First-principles data

Formula & Symmetry & Functional & Remark & E_f [eV atom⁻¹] \\
\hline
monoclinic Cd₂ZnBeSeTe₃ & Cm, no. 8 & BLYP & doubtful: it includes the strain energy of another functional's geometry & -0.49 \\